Computed values

Calculations on near-interface Si_Al in an a-Al2O3/a-SiO2 stack (1.0 Å from interface 2 in a-Al2O3, coordinated by 4 O) with HISS (remark: one site in one model; shallow levels aren't counted) yield an equilibrium trap charge state with EF at Ev of a-Al2O3 of 1 e and a stable defect charge for the Fermi level at the bottom of the conduction band of amorphous Al2O3 of -1 e.